At the r²SCAN level, Pd4AuSn in C2/m (-0.75% uniaxial strain along [001]) shows a lowest q = 0 optical phonon frequency ν_opt (minus sign if imaginary) of 93.25 cm^-1.

At the HSE06 level, Hg7Cu in Fmmm, no. 69 (fixed Ag7Cu cell) shows a computed band-gap energy of 0.00 eV.

According to mBEEF, TiZnB in P-3m1, no. 164 has an average DOS within approximately ±0.2 eV of the Fermi level of 0.320 states/eV per atom.

At the r2SCAN+D3(BJ) level, ZrVBr6 in P-31m, no. 162 (at 4.5 GPa) shows a unit cell dimension a of 6.180 Å, a unit cell dimension c of 6.128 Å, a mass per unit volume of 5.093 g/cm3, an average nearest-neighbor distance of 2.571 Å, a minimum first-shell coordination distance d_min of Zr of 2.607 Å and a longest Zr–neighbour distance in the first coordination sphere of 2.607 Å.

At the r²SCAN level, MgY3C in Pm-3m, no. 221 shows a unit cell dimension a of 4.993 Å, a mass per unit volume of 4.042 g/cm3, an average nearest-neighbor distance of 2.703 Å, a minimum first-shell coordination distance d_min of Y of 2.497 Å and a longest Y–neighbour distance in the first coordination sphere of 2.497 Å.

At the rev-vdW-DF2 level, Au2HgSnS3Te in Cm, no. 8 shows a cell volume per atom of 26.9 Å³/atom.

According to r²SCAN, Au2NiIn in I-4m2, no. 119 has a mass per unit volume of 14.35 g/cm3, an average nearest-neighbor distance of 2.842 Å, a unit cell dimension a of 4.019 Å, a unit cell dimension c of 8.131 Å and an average Ni-site bond length (12 nearest neighbors) of 2.853 Å.

At the LDA level, KPtO6I in P312 shows a me* of 1.51 mₑ.

At the HSE06+D3(BJ) level, In5GaSe3S3 in P3m1, no. 156 (remark: without LO-TO splitting) shows a highest phonon wavenumber at q = 0 (without LO–TO splitting) of 298 cm^-1.

At the PBEsol level, Co4HfGa3 in Im-3m, no. 229 shows a net spin moment of 0.10 μB/atom.

According to PBEsol, ZnCrF6 in R-3, no. 148 (remark: doubtful) has a unit cell dimension a of 5.034 Å.

According to AM05, TiW3 in P4/mmm, no. 123 has an average DOS within approximately ±0.2 eV of the Fermi level of 0.697 states/eV per atom and an average Fermi velocity of 5.974 10⁵ m/s.

At the r²SCAN level, AgCu2SbTe4 in I-42m, no. 121 (biaxially strained by +1.5% in the (110) plane) shows an average DOS within approximately ±0.2 eV of the Fermi level of 0.197 states/eV per atom, an E_strained − E_unstrained of 3.459 meV atom⁻¹ and an average in-plane stress (σxx + σyy)/2 (tensile > 0) of 1.220 GPa.

According to HSE06+D3(BJ), TiNbSe4 in P-3m1, no. 164 has an average DOS within approximately ±0.2 eV of the Fermi level of 0.378 states/eV per atom, a VRH shear modulus G of 40.98 GPa, a modulus of elasticity (Hill average) of 97.81 GPa, an elastic modulus C11 of 148.3 GPa, an elastic modulus C12 of 33.47 GPa and an elastic modulus C13 of 16.97 GPa.

According to TASK, Sr2GeN2F2 in P-3m1, no. 164 (remark: doubtful) has a direction-averaged hole mass mh (harmonic mean) of 4.563 mₑ.

At the r²SCAN level, AuAlSe2 in P42/m shows a direction-averaged hole mass mh (harmonic mean) of 0.717 mₑ.

At the LDA level, Al4As3Bi in P-43m, no. 215 (fixed Ga4As3Bi cell) shows a computed min. direct gap of 0.310 eV.

At the PET-OMat-S (machine-learned potential) level, CaSn2 in P-3m1 (+1.5% uniaxial strain along [11-20]) shows an E_strained − E_unstrained of 0.819 meV atom⁻¹ and a σ (uniaxial, tension positive) of 0.552 GPa.

Experimentally, InS (β, orthorhombic, Pnnm) has a band gap of 2.07 eV (indirect). At the rVV10 level, InS in R3m shows a computed band-gap energy of 0.36 eV.

According to r²SCAN, Sc4LaBi3O12 in P1 (remark: doubtful) has a me* of 0.77 mₑ.

At the PBEsol level, GaAlBSb3 in C222_1, no. 20 shows a me* of 0.28 mₑ.

At the rVV10 level, Nb3VO10 in Pm, no. 6 shows a formation energy per atom of -2.68 eV atom⁻¹.

According to r²SCAN, InAl2N3 in Cmc21 (remark: without LO-TO splitting) has a highest phonon wavenumber at q = 0 (without LO–TO splitting) of 724 cm^-1.

At the r2SCAN-L level, Ti2CrN in R-3m, no. 166 (remark: doubtful: it includes the strain energy of another functional's geometry) shows a formation energy per atom of -0.84 eV atom⁻¹.